Computed values

[PBEsol] BeAl2SiP4 (I-42m, No. 121): elastic constant C13 = 65.60 GPa, elastic constant C33 = 150.6 GPa, elastic constant C44 = 68.89 GPa, Poisson's ratio (Hill average) = 0.249, longitudinal speed of sound in a polycrystal = 8.238 km/s, transverse speed of sound in a polycrystal = 4.760 km/s
[PBEsol] CrCu3As2 (P-4m2): elastic constant C13 = 92.01 GPa, elastic constant C33 = 253.0 GPa, elastic constant C44 = 11.37 GPa, largest spin moment on one atom = 1.710 μB, Poisson's ratio (Hill average) = 0.385
[PBEsol] ordered Ga0.4Al0.6P0.4Sb0.6 (R3m, No. 160): elastic constant C13 = 32.48 GPa, elastic constant C33 = 128.1 GPa, elastic constant C44 = 30.04 GPa, Poisson's ratio (Hill average) = 0.264, Vickers hardness (empirical estimate) = 5.323 GPa, longitudinal speed of sound in a polycrystal = 5.080 km/s
[rVV10] MgZnAsI (R-3m, No. 166): elastic constant C13 = 12.29 GPa, elastic constant C33 = 45.40 GPa, elastic constant C44 = 8.51 GPa, Poisson's ratio (Hill average) = 0.298
[PBEsol] LiCdPTe4 (I-4, No. 82): elastic constant C13 = 14.41 GPa, elastic constant C33 = 21.87 GPa, elastic constant C44 = 6.52 GPa, Poisson's ratio (Hill average) = 0.345, longitudinal speed of sound in a polycrystal = 2.272 km/s, transverse speed of sound in a polycrystal = 1.104 km/s
[HSE06] YNi2Ge (R-3m, No. 166): elastic constant C13 = 70.09 GPa, elastic constant C33 = 124.8 GPa, elastic constant C44 = 28.20 GPa, Poisson's ratio (Hill average) = 0.321, longitudinal speed of sound in a polycrystal = 4.883 km/s, transverse speed of sound in a polycrystal = 2.505 km/s
[PBEsol] ZnSiN2 (zinc silicon nitride) (R3m, No. 160): elastic constant C13 = 97.01 GPa, elastic constant C33 = 371.0 GPa, elastic constant C44 = 76.86 GPa, Poisson's ratio (Hill average) = 0.286, longitudinal speed of sound in a polycrystal = 8.014 km/s, transverse speed of sound in a polycrystal = 4.385 km/s
[PBEsol] AgCuGa (P-6m2): elastic constant C13 = 71.42 GPa, elastic constant C33 = 182.2 GPa, elastic constant C44 = 24.34 GPa, Poisson's ratio (Hill average) = 0.354, longitudinal speed of sound in a polycrystal = 4.304 km/s, transverse speed of sound in a polycrystal = 2.044 km/s
[PBEsol] ordered KCaP0.5As0.5 (P4mm, No. 99): elastic constant C13 = 18.29 GPa, elastic constant C33 = 40.38 GPa, elastic constant C44 = 6.35 GPa, Poisson's ratio (Hill average) = 0.299, longitudinal speed of sound in a polycrystal = 4.142 km/s, transverse speed of sound in a polycrystal = 2.219 km/s
[PBEsol] BaAl2Se4 (I422, No. 97): elastic constant C13 = 18.27 GPa, elastic constant C33 = 85.91 GPa, elastic constant C44 = 20.45 GPa, Poisson's ratio (Hill average) = 0.253, longitudinal speed of sound in a polycrystal = 3.631 km/s, transverse speed of sound in a polycrystal = 2.087 km/s
[HISS] MgRuGa (I4mm, No. 107): elastic constant C13 = 51.40 GPa, elastic constant C33 = 87.78 GPa, elastic constant C44 = 75.75 GPa, Poisson's ratio (Hill average) = 0.193, longitudinal speed of sound in a polycrystal = 5.069 km/s, transverse speed of sound in a polycrystal = 3.126 km/s
[PBEsol] KNaLi2Te2 (P4mm): elastic constant C13 = 16.53 GPa, elastic constant C33 = 31.67 GPa, elastic constant C44 = 9.95 GPa, Poisson's ratio (Hill average) = 0.276, longitudinal speed of sound in a polycrystal = 3.380 km/s, transverse speed of sound in a polycrystal = 1.881 km/s
[PBEsol] LaZr3 (P-6m2, No. 187): elastic constant C13 = 45.34 GPa, elastic constant C33 = 125.5 GPa, elastic constant C44 = 13.01 GPa, Drude plasma energy (mean over directions) = 3.833 eV, Drude plasma energy (in the basal plane) = 3.869 eV, Drude plasma energy (along c) = 3.759 eV
[PBEsol] ZnIn4P4Se (R3m, No. 160): elastic constant C13 = 37.56 GPa, elastic constant C33 = 120.2 GPa, elastic constant C44 = 26.78 GPa, Poisson's ratio (Hill average) = 0.296, longitudinal speed of sound in a polycrystal = 4.687 km/s, transverse speed of sound in a polycrystal = 2.523 km/s
[HSE06] TaRh2Zn (P4/mmm): elastic constant C13 = 173.5 GPa, elastic constant C33 = 235.2 GPa, elastic constant C44 = 67.30 GPa, Poisson's ratio (Hill average) = 0.376, longitudinal speed of sound in a polycrystal = 4.498 km/s, transverse speed of sound in a polycrystal = 2.007 km/s
[PBEsol] Pd2AgGa (P4/mmm, No. 123): elastic constant C13 = 140.2 GPa, elastic constant C33 = 189.6 GPa, elastic constant C44 = 74.34 GPa, Drude plasma energy (mean over directions) = 6.701 eV, Drude plasma energy (in the basal plane) = 6.148 eV, Drude plasma energy (along c) = 7.689 eV